r2SCAN run on Au3 Sn2 Y2 [R-3m, rhombohedral] finished: Im ε_inter at ħω = 0.5 eV = 70, Im ε_inter at ħω = 0.75 eV = 40, Im ε_inter at ħω = 1 eV = 37, Im ε_inter at ħω = 1.25 eV = 32, Im ε_inter at ħω = 1.5 eV = 28, Im ε_inter at ħω = 2 eV = 25
r²SCAN+rVV10 run on Bi1 Sn1 [I-4m2, tetragonal] finished: Im ε_inter at ħω = 3 eV = 4.7, Im ε_inter at ħω = 5 eV = 4.2
r2SCAN run on Ag1 In1 Y1 [P-6m2, hexagonal] finished: Im ε_inter at ħω = 3 eV = 10, Im ε_inter at ħω = 5 eV = 8.2
r2SCAN run on YMg3Ag2 [P63/mmc] finished: Im ε_inter at ħω = 0.5 eV = 86, Im ε_inter at ħω = 0.75 eV = 41, Im ε_inter at ħω = 1 eV = 44, Im ε_inter at ħω = 1.25 eV = 31, Im ε_inter at ħω = 1.5 eV = 17, Im ε_inter at ħω = 2 eV = 10